Simulation summary

r2SCAN run on PdRb2H6 (space group Fm-3m, #225), +1.6% uniaxial strain along [110], other dimensions held (remark: without LO-TO splitting) finished: maximum zone-center phonon frequency (no LO-TO splitting) = 1964 1/cm
r2SCAN run on Zn3BeSe2Te2 (space group Pmm2, #25) (remark: without LO-TO splitting) finished: maximum zone-center phonon frequency (no LO-TO splitting) = 476 1/cm
PBEsol run on AlMo (space group Pmma, #51) (remark: without LO-TO splitting) finished: maximum zone-center phonon frequency (no LO-TO splitting) = 365 1/cm
PBEsol run on Ru2HfB2 (space group I4/mmm, #139) (remark: without LO-TO splitting) finished: maximum zone-center phonon frequency (no LO-TO splitting) = 549 1/cm
r2SCAN run on RhAg2CsF6 (space group R-3, #148), +1.6% uniaxial strain along [11-20], other dimensions held (remark: without LO-TO splitting) finished: maximum zone-center phonon frequency (no LO-TO splitting) = 509 1/cm
PBEsol run on IrNbTa2 (space group Fm-3m, #225) (remark: without LO-TO splitting) finished: maximum zone-center phonon frequency (no LO-TO splitting) = 236 1/cm
PBEsol run on double perovskite Sr2AlTaO6 (space group Fm-3m), at 4 GPa (remark: without LO-TO splitting) finished: maximum zone-center phonon frequency (no LO-TO splitting) = 883 1/cm
PBEsol0 run on nickel orthogermanate (space group Fd-3m, #227) (remark: without LO-TO splitting) finished: maximum zone-center phonon frequency (no LO-TO splitting) = 790 1/cm
r2SCAN run on Cu4ZrLi (space group F-43m, #216), +4.5% shear strain between [110] and [001] (remark: without LO-TO splitting) finished: maximum zone-center phonon frequency (no LO-TO splitting) = 374 1/cm
PBEsol run on RhIrMo2 (space group P4/mmm, #123) (remark: without LO-TO splitting) finished: maximum zone-center phonon frequency (no LO-TO splitting) = 205 1/cm
PBEsol run on NbTiGe (space group I4/mmm) (remark: without LO-TO splitting) finished: maximum zone-center phonon frequency (no LO-TO splitting) = 378 1/cm
PBEsol run on Al2ZnPt5 (space group Cmmm, #65) (remark: without LO-TO splitting) finished: maximum zone-center phonon frequency (no LO-TO splitting) = 263 1/cm